Simulation summary

Crystal  Symmetry  Theory  QP renormalization factor Z_VBM  Renormalisation factor Z at the conduction-band minimum
double perovskite LiSr2ReO6  I4/m, No. 87  GW (G₀W₀@r²SCAN)  0.73  0.78
Ag2HgGeS4  Pc, No. 7  GW (G₀W₀@r²SCAN)  0.74  0.78
AgSbO3  Fd-3m  GW (G₀W₀@r²SCAN)  0.76  0.83
AgCu2PS4  I-42m, No. 121  GW (G₀W₀@r²SCAN)  0.72  0.78